Computed values

When the (100) surface of TiSiO4 [Cmmm] (15.6 Å film) is calculated with PBEsol, the average nearest-neighbour interatomic distance is 1.794 angstrom, the height difference between the highest and lowest nuclei in the film is 15.05 angstrom and the min. internuclear distance is 1.683 angstrom.
When the (11-20) surface of SnSi5 [P3m1, No. 156] (H-capped slab of thickness 4.0 Å) is calculated with MACE-MPA-0 (machine-learned potential), the surface energy referenced to the bulk and molecular H2 is 0.006 J/m^2.
We ran PBE+D3(BJ) on a 2D slab of silicon disulfide [P4_2/nmc, No. 137] (3 ML) and found that its conduction-band effective mass is 0.27 mₑ.
We ran PBE on a copper dopant on a nickel site (Cu_{Ni}) in half-Heusler zirconium nickel tin (dopant: Cu, 25%) (remark: doubtful) and found that its total magnetization of the cell is 0.294 μ_B and its largest on-site spin moment is 0.024 μ_B.
We ran SevenNet-0 (machine-learned potential) on Ca4Li5Al3 [P2/m] and found that its B_0 is 26 GPa.
We ran r²SCAN on the (0 0 1) surface of lautite (CuAsS) (5.4 Å slab) and found that its work function Φ is 4.81 eV.
When a neutral Li vacancy (next to 6 Cl) in Li4Cl3Br [R-3m] (32-atom cell) is calculated with PBE, the average outward movement of the atoms coordinating the defect site is 0.068 angstrom and the maximum atomic displacement in the host lattice is 0.327 angstrom.
We ran r2SCAN+D3(BJ)-ATM on an iodine dopant on a tellurium site (I_{Te}) (next to 1 Te) in BaThTe4 [C2/m, No. 12] (1 out of 24) and found that its near-Fermi-level density of states (DOS, window half-width ≈ 0.4 eV) is 0.110 states/eV per atom.